Sn₄ZnTe₅ [I4/mmm] by PET-OMat-S (machine-learned potential) (remark: without LO-TO splitting) → highest phonon wavenumber at q = 0 (without LO–TO splitting) 133 cm-1